Calculated properties

PBE0-D3(BJ)/SMD//B3LYP-D4 gives H₃PO₄-mediated Si–O cleavage in the SiF₃-OAs(OH)₂ model of arsenic-doped oxide in aqueous solution (1 M etchant, 3 more waters treated explicitly, associative channel) (remark: this method missed its lab check; the change with temperature is unreliable) a log10 of the Eyring rate constant per bond (s⁻¹) at 80 °C and 1 M etchant of 4.4 and a log10 of the Eyring rate constant per bond (s⁻¹) at 160 °C and 1 M etchant of 3.8.

rev-vdW-DF2 predicts that the elementary step cyclo[C(CHCH)CHCHCHCH]* + O* -> cyclo[C(CHC)CHCHCHCH]* + OH* on the Rh(111) surface has a TS C···H distance (bond cleavage) of 1.43 Å, a length of the forming H-O bond in the transition state of 1.27 Å, a modulus of the imaginary harmonic frequency of the transition structure on a rigid slab of 1700 1/cm, a Q_ads^TS (Bader, net) of -1.00 e and a ΔZPE‡ (forward) of -0.16 eV.

hybrid DFT (HSE06) gives a Cu_Hf center in monoclinic HfZrO₄ in Pc, #7 (polar orthorhombic phase, Hf and Zr in alternate (001) planes, charge 0, spin 3/2, about C1 symmetry, nucleus: Zr with 7 O at 2.03 to 2.29 Å, 3.62 Å from the atom with the most spin) (remark: hardly checked against measurements for such a metal; a lower, rearranged state exists; the isotropic part is numerically unsure by about 3 MHz; the isotropic part lacks core polarization) a ⁹¹Zr Fermi contact term A_iso of -3.31 MHz.

DFT (LDA) predicts that P42/nmc tetragonal ZrO₂ containing 3.12% gallium and 3.12% niobium on the metal sites (unstressed, disorder represented by a single Zr₃₀GaNbO₆₄ quasirandom cell) (remark: the same calculation in r2SCAN+rVV10 missed its lab check) has a total energy relative to the ferroelectric orthorhombic phase (Pca21) of -4.4 meV per formula unit.

transition-state theory on ωB97M-V//r²SCAN+rVV10 predicts that the reaction OH* + EtOH → OEt* + H2O (EtOH = ethanol) on a-Al₂O₃ with a surface OH coverage of 7.2 per nm² (supercell area 1.11 nm², p_gas = 10 Pa) (remark: r2SCAN+rVV10 missed its lab check on sticking probabilities; one patch of a glass that a learned potential made; the slab has a lower form) has an Arrhenius E_a of the reaction from the adsorbed state at 250 °C of 0.95 eV, a log10 of the first-order rate constant for reaction of the adsorbed species, in s⁻¹, at 250 °C of 3.6, a decadic logarithm of the reverse reaction rate constant, k in s⁻¹, at 250 °C of 9.3 and a log10 of the reactive uptake coefficient at 250 °C of -3.3.

HSE06 (partly with r²SCAN force constants) + T-matrix and Boltzmann transport gives a P_Sb center in cubic GaSb (neutral charge state) (remark: the same calculation in r2SCAN missed its lab check) a k_L (300 K, defect conc. 1e17 cm⁻³) of 40.8 W m-1 K-1, a phononic thermal conductivity at 300 K with 1 × 10¹⁸ defects per cubic centimeter of 40.6 W m-1 K-1, a κ_lat(300 K) at a defect concentration of 1×10¹⁹ cm⁻³ of 39.0 W m-1 K-1, a lattice thermal conductivity at 300 K for a defect concentration of 1 × 10²⁰ cm⁻³ of 29.4 W m-1 K-1 and a κ_ph (T = 300 K, n_def = 1 × 10²¹ cm⁻³) of 12.7 W m-1 K-1.

r²SCAN+rVV10 predicts that a neutral Pb atom on Si's site in H-covered Si(001)-2×1, strained by −3.0% in its plane (2.22 nm² cell) (remark: its k-points omit Γ, so the gap may be too wide) has a highest occupied level of the slab (with Pb in the fourth atomic layer (between the dimer rows), relative to vacuum) of -4.86 eV, a lowest unoccupied level of the slab (with Pb in the fourth atomic layer (between the dimer rows), relative to vacuum) of -3.75 eV, a highest occupied level of the slab (with Pb in the fourth atomic layer (under a dimer row), relative to vacuum) of -4.87 eV and a lowest unoccupied level of the slab (with Pb in the fourth atomic layer (under a dimer row), relative to vacuum) of -3.76 eV.

DFT (r2SCAN) gives Sc-doped zinc-blende AlN (50% of cations replaced) (unstressed, disorder represented by a single Al₂₄Sc₂₄N₄₈ quasirandom cell) (remark: not checked against measurements) an energy difference from the wurtzite phase, E − E_wurtzite of 29.2 meV per formula unit.

PBE0-D3(BJ)/SMD//B3LYP-D4 with no outer waters gives the aqueous conversion of [Zn(OH)(H2O)5]⁺ (octahedral, singlet) to [Zn(OH)(H2O)3]⁺ (tetrahedral, singlet) (balanced by liquid water) (remark: not checked against measurements) a ΔG° at 25 °C of -5.0 kJ/mol.

r²SCAN + SOC predicts that hexagonal PbTaSe₂ in P-6m2, #187 (r2SCAN-optimized geometry) (remark: the lattice has imaginary phonons at 295 K in one or more functionals) has a ballistic conductance per unit area across the (0001) plane of 0.161 ×10¹⁵ S/m², a ballistic conductance per unit area across the (10-10) plane of 0.414 ×10¹⁵ S/m², a ballistic conductance per unit area across the (11-20) plane of 0.397 ×10¹⁵ S/m² and a ballistic conductance per unit area across the (10-11) plane of 0.411 ×10¹⁵ S/m².

scalar-relativistic MP2 predicts that a pair of neutral O and Ti atoms in vacuum (lowest electronic state found, classical scattering, repulsive part of the potential, vs. center-of-mass energy) (remark: not checked against measurements) has a cross section for momentum transfer at an energy of 100 eV of 1.98 Å², a cross section for momentum transfer at an energy of 300 eV of 1.19 Å², a cross section for momentum transfer at an energy of 1000 eV of 0.572 Å² and a cross section for momentum transfer at an energy of 3000 eV of 0.233 Å².

r²SCAN + Boltzmann transport with a constant mean free path gives tetragonal Hf₂CuSb₃ in P-4m2, #115 (r2SCAN-optimized geometry) (remark: not checked against measurements) an orbital magnetoresistance with the field perpendicular to the current (three-axis average, field × mean free path = 100 T nm) of 1.3 %, an orbital magnetoresistance with the field perpendicular to the current (three-axis average, field × mean free path = 1000 T nm) of 49 %, a longitudinal orbital MR (three-axis average, field × mean free path = 100 T nm) of 0.46 % and a longitudinal orbital MR (three-axis average, field × mean free path = 1000 T nm) of 6.9 %.

transition-state theory on optB88-vdW//r²SCAN+rVV10 gives the reaction O-H* + HfCl4 → O-HfCl3* + HCl at a full inhibitor layer of ethanol (bound by EtOH + OH* → C2H5O* + H2O; 5.9 per nm²) on a-HfO₂ with a surface OH coverage of 6.7 per nm² (supercell area 1.19 nm², p_gas = 10 Pa) (remark: not checked against measurements; one patch of a glass that a learned potential made; with estimated vibrations) a log10 of the net rate per site in s⁻¹ at 150 °C, ignoring competing reactions of -11.4, a log10 of the net rate per site in s⁻¹ at 250 °C, ignoring competing reactions of -9.4 and a log10 of the net rate per site in s⁻¹ at 350 °C, ignoring competing reactions of -8.1.

ωB97X-D3(BJ) predicts that gaseous AlHMe2⁺ (doublet, cation of: hydridodimethylaluminium (DMAH)) has a distance from central Al to ligand H of 1.558 Å, a shortest distance from the central aluminum atom to a ligand carbon atom of 1.919 Å, a longest Al–C distance from the central atom to a ligand of 2.274 Å, a C–Al–C angle of 104 °, a C-Al-H bond angle (min.) of 104 ° and a largest carbon–aluminum–hydrogen bond angle of 152 °.

scalar-relativistic r²SCAN predicts that an isolated pair of neutral Kr and Ta atoms (lowest electronic state found, spin-unrestricted) has a difference between the numbers of majority- and minority-spin electrons at 1.4 Å of 3, a difference between the numbers of majority- and minority-spin electrons at 1.5 Å of 3, a difference between the numbers of majority- and minority-spin electrons at 1.6 Å of 3, a difference between the numbers of majority- and minority-spin electrons at 1.8 Å of 3, a difference between the numbers of majority- and minority-spin electrons at 2 Å of 3 and a difference between the numbers of majority- and minority-spin electrons at 2.2 Å of 5.

DFT (LDA) predicts that Zn₀.₆₇Mg₀.₃₃O (wurtzite), Ce content 4.17% of cation sites, compensating cation vacancies 4.17% of cation sites (unstressed, disorder represented by a single Zn₂₈Mg₁₆Ce₂O₄₈ quasirandom cell) (remark: not checked against measurements) has a square of the thickness-mode electromechanical coupling factor k_t of 8.8 %.

PBEsol (partly with r²SCAN force constants) + T-matrix and Boltzmann transport gives a Sb_P center in cubic GaP (uncharged defects, concentration 1×10^20 cm^-3) (remark: the same calculation in r2SCAN missed its lab check) a κ_L at 200 K of 56.0 W m-1 K-1, a κ_L at 400 K of 30.3 W m-1 K-1 and a κ_L at 600 K of 21.1 W m-1 K-1.

r²SCAN+rVV10 gives a Cl atom (bonded to Si of the surface; one of 2 alike) of reacted SnCl4 (split into Cl2Sn (on Ni and Si) and 2 × Cl (on Si)) on bare NiSi(010), in the setting Pnma, whose b is the shortest axis (coverage 0.89 per nm²) (remark: the thin slab distorts; the surface is metastable, as it has a lower form; other products may be lower) an adsorbate–substrate bond distance d(Cl–Si) of 2.11 Å and a vertical distance above the highest heavy atom of the adsorbate-free surface of 2.0 Å.

scalar-relativistic r²SCAN gives an isolated pair of neutral Y and Pb atoms (lowest electronic state found) a HOMO level at 1.4 Å separation of -3.34 eV, a HOMO level at 1.5 Å separation of -3.95 eV, a HOMO level at 1.6 Å separation of -3.91 eV, a HOMO level at 1.8 Å separation of -3.89 eV, a HOMO level at 2 Å separation of -3.95 eV and a HOMO level at 2.2 Å separation of -3.92 eV.

r²SCAN+rVV10//rev-vdW-DF2 predicts that *Al(C₂H₅)₃Cl → *Al(C₂H₅)₃ + *Cl on the Al/Ir-terminated IrAl(110) facet (remark: this method puts whole depositions too far uphill; a bond is so stretched that an adsorbate may be little more than its pieces) has a Δ_rE for separately adsorbed species of -0.10 eV.

PBE0-D3(BJ)//ωB97X-D3(BJ) predicts that the gas-phase ligand exchange Ir(MeCp)(cod) + AlH3 → IrH(cod) + AlH2(MeCp) (cod: 1,5-cyclooctadiene) (remark: not checked against measurements) has an enthalpy of reaction at 298 K of 139.0 kJ/mol.

rev-vdW-DF2 gives the band of the Si-O stretch of OH bonded to Si (mixed with the bend of OH bonded to Si; motion of the slab's own bonds; 4 modes per cell) at the reacting site before the step O-H* + Ru(EtCp)(dmpd) → O-Ru(EtCp)* + Hdmpd (dmpd = 2,4-dimethylpentadienyl) on α-cristobalite SiO2(101) with 4.9 single silanols per nm² (1.6 nm² cell) a bond length averaged over the stretching bonds of 1.644 Å.

r²SCAN on HSE06 geometries predicts that Si on Ga's site next to Zn on Ga's site in InGaZnO4 in P2/m (Ga and Zn ordered in rows, charge +1, spin 1/2, about C1 symmetry, nucleus: Zn with 4 O at 1.94 to 1.99 Å, 2.5 Å from the atom with the most spin) has an eQV_zz/h (⁶⁷Zn) of -7.44 MHz and an integrated spin magnetization in the atom's Voronoi volume of 0.028 electrons.

DFT (LDA) gives wurtzite GaN containing 4.17 at.% boron relative to total cations ((0001) growth plane, +2% biaxial strain, one quasi-random Ga₄₆B₂N₄₈ simulation cell, free of domain walls) (remark: not checked against measurements) a piezoelectric coefficient e33 of 1.02 C m⁻², a piezoelectric coefficient e31 of -0.26 C m⁻², a piezoelectric coefficient e15 of -0.19 C m⁻² and a clamped-film piezoelectric coefficient e31,f of -0.51 C m⁻².

PBEsol ΔSCF on r²SCAN+rVV10 geometries predicts that a surface Al atom (bonded to 3 N, and to O of the adsorbate; level with the adsorbate-free surface's top heavy atom) beside intact adsorbed acetic acid on clean AlN(10-10) slab (surface coverage 1.08 nm⁻²) (remark: its lab check passed, but had no case like this; at best metastable, as a reacted form is lower) has a binding energy offset of the aluminum 2p3/2 photoemission peak from the substrate's own peak of 0.49 eV.

rev-vdW-DF2//r²SCAN+rVV10 predicts that atomic H adsorbed on a free sheet of graphene (coverage 0.77 per nm²) (remark: not checked against measurements) has an E_ads (negative for stable adsorption) of -0.94 eV and a ΔE_ads relative to ½ H₂(g) of 1.49 eV.

DFT (r2SCAN) predicts that Sc at the Σ9 symmetric tilt grain boundary with [1-10] tilt axis and (221) habit plane in fcc Cu (areal solute density 1/0.77 nm⁻²) (remark: this method missed its lab check) has a solute binding energy at the most stable site relative to a substitutional site in bulk Cu, negative if bound of -0.62 eV.

r²SCAN with semicore states gives an O atom (bonded to 3 In and 1 Zn at 2.06 to 2.34 Å) in amorphous mixed oxide of indium, gallium and zinc in the atomic proportions 5:1:3 (sample 3, generated by quenching, no defect introduced) (remark: such values missed their lab check; a learned potential made the glass) a C_Q (e²qQ/h) of ¹⁷O of 3.46 MHz.

DLPNO-CCSD(T)/CBS//B3LYP-D4 plus ωB97M-V/SMD solvation with no outer waters predicts that the aqueous-phase ligand exchange between [Hf(OH)₄(H₂O)₂] and NH₃ yielding [Hf(NH₃)(OH)₄(H₂O)] + H₂O (remark: not checked against measurements, and ωB97M-V/SMD's mean absolute error on binding constants is 8.1 log units) has a log K value for the reaction at 25 °C of 2.9.

r²SCAN+rVV10 predicts that the ligand transfer F* + HBr → Br* + HF, which hands Br to a top Zn atom (originally bonded to 4 F and 1 O) on fluorinated wurtzite ZnO (10-10) surface with an F coverage of 11.9 nm⁻² (1.34 nm² surface cell) (remark: this method missed its lab check on barriers; a higher saddle may lie on the way; the saddle covers only a later part of the step; the saddle covers only part of the step; the surface is metastable, as it has a lower form) has an E_TS − E_products(ads) of 0.63 eV.

r²SCAN on r²SCAN+rVV10 geometries gives an O atom (bonded to C and Hf, and to Ti of the surface; one of 4 alike) of intact adsorbed Hf(OMe)4 on bare TiN(100) (coverage 0.86 per nm²) (remark: the hole is probably overscreened in this small cell) a Bader charge on core-ionised O, counting the hole's positive charge of -0.76 e and an increase in the adsorbate's Bader electron population with the core hole (an overestimate of the charge transfer) of 0.61.

TASK predicts that vacant O site near the boundary between non-crystalline Al₂O₃ and non-crystalline InGa₃Zn₂O₈ (site in the amorphous Al₂O₃ film, 1.2 Å off interface 2, CN = 3 (Al)) (remark: one site in one model; one charge is only metastable; a nearby site is lower; a lower state of another sort isn't counted; not converged with the cell's size; a lower structure may be missing; the same calculation in HSE06 missed its lab check) has a trap energy E_T − E_V for the +2/0 transition, with respect to the a-InGa₃Zn₂O₈ valence band of 3.52 eV.